amorphous Al2O3 with 7.2 OH per nm², reaction O-[C3H9Si]* + GaMe3 → O-GaMe2* + [C3H9Si]Me (GaMe3 = trimethylgallium) at a full inhibitor layer of (dimethylamino)trimethylsilane (bound by SiMe3(NMe2) + H* → SiC3H9* + C2H7N; 2.7 per nm²), less one molecule per cell,, 1.11 nm² cell, gas at 10 Pa | transition-state theory on rev-vdW-DF2//r²SCAN+rVV10 (remark: not checked against measurements; an unconfirmed saddle; one patch of a glass that a learned potential made; the slab has a lower form; with estimated vibrations) | log k (base 10, k in s⁻¹) for the surface reaction from the adsorbed state at 250 °C -8.4
amorphous HfO2 with 6.7 OH per nm², reaction HfCp2Cl2 → Hf(C5H5)2Cl* + Cl* (HfCp2Cl2 = dichlorobis(cyclopentadienyl)hafnium), 1.19 nm² cell, gas at 10 Pa | transition-state theory on rev-vdW-DF2//r²SCAN+rVV10 (remark: this method missed its lab check on sticking probabilities; a lower path may exist; one patch of a glass that a learned potential made) | log k (base 10, k in s⁻¹) for the surface reaction from the adsorbed state at 250 °C 5.0
bare W(110) slab, reaction Hf(NMe2)4 → Hf(NMe2)3* + NMe2* (Hf(NMe2)4 = tetrakis(dimethylamido)hafnium) at a full inhibitor layer of benzotriazole (bound by benzotriazole → C6H5N3*; 2.0 per nm²), lateral cell area 1.48 nm², under 10 Pa of gas | transition-state theory on rev-vdW-DF2//r²SCAN+rVV10 (remark: not checked against measurements; with estimated vibrations) | log k (base 10, k in s⁻¹) for the surface reaction from the adsorbed state at 250 °C -9.4
a-Si3N4 slab terminated by NH2 (4.3 nm⁻²) and NH (4.3 nm⁻²), reaction [C5HF6O2]* + Ru(EtCp)2 → EtCp* + [C5HF6O2]Ru(EtCp) (Ru(EtCp)2 = bis(ethylcyclopentadienyl)ruthenium) at a full inhibitor layer of hexafluoroacetylacetone (enol) (bound by Hhfac + NH2* → C5HO2F6* + NH3; 1.7 per nm²), less one molecule per cell,, lateral cell area 1.16 nm², under 10 Pa of gas | transition-state theory on optB88-vdW//r²SCAN+rVV10 (remark: not checked against measurements; from a constrained structure, not a true saddle; its edge-sharing tetrahedra may be unusually reactive; one patch of a glass that a learned potential made; the slab has a lower form; with estimated vibrations) | log k (base 10, k in s⁻¹) for the surface reaction from the adsorbed state at 250 °C -41.4
OH-terminated amorphous SiO2 (4.1 OH nm⁻²), reaction O-H* + MoCl5 → O-MoCl4* + HCl at a full inhibitor layer of butanoic acid (bound by nPrCOOH + OH* → C4H7O2* + H2O; 3.4 per nm²), lateral cell area 1.45 nm², under 10 Pa of gas | transition-state theory on rev-vdW-DF2//r²SCAN+rVV10 (remark: not checked against measurements; an unconfirmed saddle; one patch of a glass that a learned potential made; the slab has a lower form; with estimated vibrations) | log k (base 10, k in s⁻¹) for the surface reaction from the adsorbed state at 400 °C -7.9
bare Ru(0001) slab, reaction Ru(tmm)(CO)3 → Ru(tmm)(CO)2* + CO* (Ru(tmm)(CO)3 = tricarbonyl(trimethylenemethane)ruthenium) at a full inhibitor layer of CF3COOH (bound by CF3COOH → C2O2F3* + ½ H2; 6.3 per nm²), lateral cell area 1.57 nm², under 10 Pa of gas | transition-state theory on optB88-vdW//r²SCAN+rVV10 (remark: not checked against measurements; a structure isn't fully relaxed; a surface atom is drawn up, over an unknown barrier; from a constrained structure, not a true saddle; its electronic state is in doubt; other bonds change too; the inhibitors move aside, over an unknown barrier; the top may be a constrained point on the way into the layer; with estimated vibrations) | log k (base 10, k in s⁻¹) for the surface reaction from the adsorbed state at 250 °C -42.5
bare Mo(110) slab, reaction Mo(NMe2)4 → Mo(NMe2)3* + NMe2* (Mo(NMe2)4 = tetrakis(dimethylamido)molybdenum) at a full inhibitor layer of aniline (bound by aniline → C6H6N* + ½ H2; 2.6 per nm²), lateral cell area 1.54 nm², under 10 Pa of gas | transition-state theory on optB88-vdW//r²SCAN+rVV10 (remark: not checked against measurements; a structure isn't fully relaxed; from a constrained structure, not a true saddle; with estimated vibrations) | log k (base 10, k in s⁻¹) for the surface reaction from the adsorbed state at 250 °C -30.4
bare Cu(111) slab, reaction RuO4 → RuO3* + O* at a full inhibitor layer of HCOOH (bound by HCOOH → CHO2* + ½ H2; 6.7 per nm²), lateral cell area 1.48 nm², under 10 Pa of gas | transition-state theory on rev-vdW-DF2//r²SCAN+rVV10 (remark: not checked against measurements; a surface atom is drawn up, over an unknown barrier; an unconfirmed saddle; the inhibitors move aside, over an unknown barrier; with estimated vibrations) | log k (base 10, k in s⁻¹) for the surface reaction from the adsorbed state at 250 °C 1.4
Cu2O(100) with a bridging OH density of 5.6 nm⁻², as a model of the native oxide on Cu, reaction O-H* + Ru(C6H6)(chd) → O-Ru(chd)(C6H6·H)* (Ru(C6H6)(chd) = (benzene)(1,3-cyclohexadiene)ruthenium), lateral cell area 1.43 nm², under 10 Pa of gas | transition-state theory on optB88-vdW//r²SCAN+rVV10 (remark: r2SCAN+rVV10 missed its lab check on sticking probabilities; a lower path may exist; with estimated vibrations) | log k (base 10, k in s⁻¹) for the surface reaction from the adsorbed state at 250 °C -4.3
dimerized Si(100)-(2×1) surface saturated with one H atom per dimer atom, reaction Si-H* + HfCp2Cl2 → Si-Hf(C5H5)Cl2* + CpH (HfCp2Cl2 = dichlorobis(cyclopentadienyl)hafnium), lateral cell area 1.18 nm², under 10 Pa of gas | transition-state theory on rev-vdW-DF2//r²SCAN+rVV10 (remark: this method missed its lab check on sticking probabilities; with estimated vibrations) | log k (base 10, k in s⁻¹) for the surface reaction from the adsorbed state at 250 °C -6.9
a-Si2N2O with mixed termination (1.7 NH2 + 3.4 OH + 3.4 NH per nm²), reaction N-H* + HfCl4 → N-HfCl3* + HCl, lateral cell area 1.18 nm², under 10 Pa of gas | transition-state theory on HSE06-D3(BJ)//r²SCAN+rVV10 (remark: r2SCAN+rVV10 missed its lab check on sticking probabilities; a lower path may exist; includes a surface proton's move; its edge-sharing tetrahedra may be unusually reactive; one patch of a glass that a learned potential made; the slab has a lower form; with estimated vibrations) | log k (base 10, k in s⁻¹) for the surface reaction from the adsorbed state at 250 °C -3.3
clean (100) surface of TiN, reaction Mo(MeCp)(CO)2(NO) → O* + C8H7MoNO2* (Mo(MeCp)(CO)2(NO) = dicarbonyl(methylcyclopentadienyl)(nitrosyl)molybdenum) at a full inhibitor layer of acetic acid (bound by AcOH → C2H3O2* + ½ H2; 5.6 per nm²), lateral cell area 1.78 nm², under 10 Pa of gas | transition-state theory on rev-vdW-DF2//r²SCAN+rVV10 (remark: not checked against measurements; from a constrained structure, not a true saddle; its electronic state is in doubt; the top may be a constrained point on the way into the layer; with estimated vibrations) | log k (base 10, k in s⁻¹) for the surface reaction from the adsorbed state at 250 °C -26.9